## TaW7 (#123), lead-for-tantalum substitution, substituted fraction x = 1/4
r2SCAN+rVV10 results
substitutional energy: 3.8 eV

## CrF5 (#57), tantalum-for-chromium substitution, substituted fraction x = 1/4
r2SCAN results
remark: doubtful: it includes the strain energy of another functional's geometry
substitutional energy: -6.3 eV

## TiMo2Mn (F-43m), Fe substituting for Mn, 1 in 8
MACE-MPA-0 (machine-learned potential) results
substitutional energy: 0.3 eV

## LaScIn (#129), zinc-for-indium substitution, substituted fraction x = 1/8
PBEsol results
substitutional energy: 0.6 eV

## Hg3ZnTe4 (#121), cadmium-for-mercury substitution (site 1 of 2), substituted fraction x = 1/12
MACE-MPA-0+D3(BJ) (machine-learned potential) results
substitutional energy: -0.5 eV

## MnFeGa12 (#38), aluminum-for-gallium substitution (next to 1 Fe and 10 Ga), substituted fraction x = 1/24
PBEsol results
remark: doubtful: the cells may differ in a second way, such as a distortion that only some of them made, so their differences needn't come from the stated change
substitutional energy: -0.2 eV

## WRh3 (#194), palladium-for-tungsten substitution, substituted fraction x = 1/6
LDA results
remark: doubtful: it includes the strain energy of another functional's geometry
substitutional energy: 1.6 eV

## In2Al2BAs5 (R3m), Hf substituting for In (site 2 of 2), 1 in 8
MACE-MPA-0 (machine-learned potential) results
substitutional energy: -0.1 eV